| formula | space group | functional | incompressibility [GPa] | expt. |
|---|---|---|---|---|
| MoFeC | Fdd2 | r²SCAN | 230 | - |
| Al3MoSi2O10 | Pm | r²SCAN | 163 | - |
| Cu2TiO4 | Imma | r2SCAN+U | 172 | - |
| SrMoN2 | Pna21 | r²SCAN | 99 | - |
| alpha-MoSi2 | - | PBEsol | 221 | bulk modulus 188.7 GPa (tetragonal, 298 K, about 95% dense, 5.966 g/cc) |
| Ba4Be4Si19 | P-43n | r²SCAN | 77 | - |
| BaFe2P4 | I4/mmm | r²SCAN | 63 | - |
| Cu3O2 | Cmmm | r2SCAN+U | 85 | - |
| Tl2Te3O7 | P-1 | r2SCAN+rVV10 | 31 | - |
| Co2Fe4O9 | P-3c1 | r²SCAN | 219 | - |
| MgFeAs | P4/nmm | r²SCAN | 93 | - |
| Mn2RhIr | P4/mmm | r²SCAN | 198 | - |